Compound, System, Functional, Remark, Result
"TiN (100), bare", "reaction [C4H3S]* + Ru(tmm)(CO)3 → [C4H3S]Ru(tmm)(CO)2* + CO (Ru(tmm)(CO)3 = tricarbonyl(trimethylenemethane)ruthenium) at a full inhibitor layer of thiophene (bound by thiophene → C4H3S* + ½ H2; 3.9 per nm²), less one molecule per cell,, 1.78 nm² supercell", r²SCAN+rVV10, not checked against measurements; other bonds change too, reaction energy from the separated reactants to the adsorbed products 0.04 eV; reaction energy between isolated reactants and isolated products 0.49 eV
the reaction SiCl2I* → SiCl2* + I* on Si-terminated NiSi2(111), -, r²SCAN+rVV10//rev-vdW-DF2, not checked against measurements, "surface reaction energy ΔE, each adsorbate in its own cell 0.03 eV"
"loss of one H atom from adsorbed CH3NCH2 to the Rh(111) surface, leaving CH3NCH* and H*", -, r²SCAN+rVV10//rev-vdW-DF2, not checked against measurements; the slab's lower magnetic state isn't used, "surface reaction energy ΔE, each adsorbate in its own cell -0.37 eV"
reaction AlH(EtCp)* → AlH* + (EtCp)* on Al/Co-terminated CoAl(110), -, r²SCAN+rVV10//rev-vdW-DF2, this method puts whole depositions too far uphill; the slab's lower magnetic state isn't used, "surface reaction energy ΔE, each adsorbate in its own cell 0.24 eV"